Simulation summary

Ti₃MnAu₈ (space group No. 71) by DFT (r2SCAN) => average distance between Ti and its 10 nearest neighbours 2.817 Å